DFT results

Crystal; Symmetry; Method; Volumetric mass density [g/cm^3]; Decomposition energy (negative if stable) [meV per atom]; Atomization energy per atom [eV per atom]; Density of states at the Fermi level [per eV per atom]; measured
Hf₂Si; I4/mcm, tetragonal; r²SCAN; 11.50; -75; 6.59; 0.38; density 11.49 g/cm³ (Al2Cu type)